{"formula": "a-InGaZnO₄ model prepared by cooling at 270 K/ps", "case": "O atom (of a hydroxyl; neighbours Zn at 1.95 Å (which has 4 O), Zn at 2.11 Å (5 O), In at 2.35 Å (5 O); H at 0.972 Å; 0.97 Å from the defect) at interstitial H (charge -1; as a hydroxyl; nearest metals Zn at 2.4 Å, Zn at 2.5 Å, In at 2.7 Å, In at 2.8 Å and Ga at 3.2 Å)", "xc": "r²SCAN", "remark": "not checked against measurements; a learned potential made the glass; metals trap two of the electrons, and in HSE06 such forms are almost never as stable as charge +1; without the cell's charged background, about 0.2 eV higher per unit of positive charge; with the core hole its sign may differ", "initial-state O 1s binding-energy shift (relative to its element's mean in the defect-free film) [eV]": 0.81, "initial-state O 1s binding-energy shift (relative to the same atom without the defect) [eV]": 0.68}